DFT results

AgCd2AlO4 (No. 121) was studied in r²SCANh, where its calculated direct gap E_g^dir equals 1.50 eV, its density ρ equals 6.18 g cm⁻³ and its E_hull (compound itself excluded from the hull) equals 84 meV atom⁻¹. Within r²SCAN+rVV10, Th2Co2In (P4/mbm) is found to have a magnetic moment of 0.00 Bohr magnetons per atom. A V(Fe)^0 center in Fe4Pt (No. 87) (μ_Fe at the Fe-rich limit) was studied in r2SCAN meta-GGA, where its E_f equals 1.74 eV. La3AsTe3 (No. 11) was studied in r²SCAN+rVV10, where its modulus of rigidity (G) equals 19 GPa and its Young's modulus of elasticity equals 48 GPa. Within DFT (PBEsol), the Ti2TlC MAX phase (10-12) surface is found to have a γ_surf of 2.03 J m⁻². NaBS2 (No. 167) was studied in r²SCAN+rVV10, where its modulus of rigidity (G) equals 8 GPa and its Young's modulus of elasticity equals 21 GPa. MgZnSnO4 (No. 95) (carriers: electrons) was studied in HSE06 with spin-orbit coupling where it matters, at 300 K, where its conduction-band DOS effective mass from HSE06 equals 0.30 mₑ. Cu2GeTe2S (No. 9) was studied in HSE06 hybrid DFT, where its calculated direct gap E_g^dir equals 0.65 eV.